We ran PBE bands corrected to HSE06 with PBE electron-phonon scattering, in an energy-diffusion equation on 20 µm of 2H-C, doped to 4e15 cm⁻³ and found that its field at which electrons ionise 10⁴ times per cm is 6.77 MV/cm.
When a layer of sphalerite-structure BN 30 micrometres thick containing 2 × 10¹⁵ dopants per cubic centimetre is calculated with PBE bands corrected to HSE06 with PBE electron-phonon scattering, in an energy-diffusion equation, the field at which electrons ionise 10⁴ times per cm is 7.37 MV/cm.
When a layer of sphalerite-structure AlGaN2 20 micrometres thick containing 4 × 10¹⁵ dopants per cubic centimetre is calculated with PBE bands corrected to HSE06 with PBE electron-phonon scattering, in an energy-diffusion equation, the field at which electrons ionise 10⁴ times per cm is 3.75 MV/cm.
When 4H-BAs with a thickness of 20 µm and a doping density of 3.7 × 10^15 cm^-3 is calculated with PBE bands corrected to HSE06 with PBE electron-phonon scattering, in an energy-diffusion equation, the field at which electrons ionise 10⁴ times per cm is 1.16 MV/cm.
We ran PBE bands corrected to HSE06 with PBE electron-phonon scattering, in an energy-diffusion equation on a layer of sphalerite-structure Al3GaN4 10 micrometres thick containing 2 × 10¹⁵ dopants per cubic centimetre and found that its field at which electrons ionise 10⁴ times per cm is 3.71 MV/cm.
We ran PBE bands corrected to HSE06 with PBE electron-phonon scattering, in an energy-diffusion equation on a 10 um, 1E16/cm3 doped 3C-AlGaN2 drift region and found that its field at which electrons ionise 10⁴ times per cm is 3.75 MV/cm.
When a layer of sphalerite-structure SiC 10 micrometres thick containing 3.5 × 10¹⁵ dopants per cubic centimetre is calculated with PBE bands corrected to HSE06 with PBE electron-phonon scattering, in an energy-diffusion equation, the field at which electrons ionise 10⁴ times per cm is 1.27 MV/cm.